Computed values

With HSE, we obtain for the orthorhombic ZrMoSi (001) surface in #62 (4.1 Å thick) a work function Φ of 4.20 eV.

With r²SCAN, we obtain for Sn substituting for Mg (14-fold site) in Mg5PdAl in P4/mmm (1 in 20) a substitution energy of 0.20 eV.

Calculations on hexagonal Ba$_2$Au$_6$Ge$_3$ in #189 with GGA-PBEsol yield an enthalpy of formation of -0.46 eV atom⁻¹.

With PET-OMat-S (machine-learned potential), we obtain for the orthorhombic HfV$_2$P (110) surface in #63 (12.6 Å thick) a surface formation energy of 2.51 J/m^2.

Calculations on the orthorhombic Ni$_3$Cu$_2$Ga (100) surface in #65 (11.0 Å thick) with r2SCAN+rVV10 yield a surface formation energy of 2.35 J/m^2.

Calculations on a neutral Zn vacancy (site 1 of 4) in CdZnSeTe in P1 (32-atom cell) with HSE yield a calculated maximum gap around the Fermi energy of 1.330 eV and a calculated HOMO-LUMO energy gap ΔE$_{HL}$ of 0.000 eV.

Calculations on orthorhombic Au$_2$CuZrTe$_4$ in #42 with r²SCAN yield an atomic volume of 30.4 Å³/atom.

With DD-PBE0, we obtain for Er on the Lu site (Er$_{\mathrm{Lu}}$) (site 1 of 4) in rhombohedral Sr$_3$Lu$_4$O$_9$ in #146 (site fraction 1/8) (remark: doubtful) a calculated maximum gap around the Fermi energy of 5.908 eV.

Calculations on TaFePt2 in I4/mmm with v2-sregTM yield a DOS within ~0.2 eV of E$_F$ of 0.560 states/eV per atom, an average electron speed at the Fermi level of 3.928 10⁵ m/s, a spin polarisation near the Fermi level of -44.22 % and a largest on-site spin moment of 2.337 μB.

Calculations on the (110) surface of TiVAl2 in P4/mmm (7.7 Å film) with r2SCAN+rVV10 yield a work function Φ of 4.23 eV.

With HSE, we obtain for PbCd3Se2Te2 in Pm a calculated maximum gap around the Fermi energy of 1.652 eV and a calculated HOMO-LUMO energy gap ΔE$_{HL}$ of 1.652 eV.

Calculations on tetragonal Sc$_2$MoGa$_5$ in #107 with HSE (remark: doubtful: it includes the strain energy of another functional's geometry) yield an enthalpy of formation of -0.43 eV atom⁻¹.

Calculations on the rhombohedral Ti$_2$CSb (11-20) surface in #166 (6.4 Å thick) with GGA-PBEsol yield a surface formation energy of 1.89 J/m^2.

Calculations on Ta on the Al site (Ta$_{\mathrm{Al}}$) in tetragonal nickel aluminate in #141 (site fraction 1/8) with HSE yield a DOS within ~0.4 eV of E$_F$ of 0.017 states/eV per atom, a net magnetic moment of the simulation cell (spin only) of 6 μB and a largest on-site spin moment of 1.632 μB.

With HSEsol, we obtain for the (1 0 0) facet of Rb2RuCl5Br in I4mm, no. 107 (3.5 Å thick layer) a total magnetic moment per atom of 0.22 μB per atom.

Calculations on Ca2SnTe3 in Immm with PBE0 yield an atomic volume of 32.6 Å³/atom.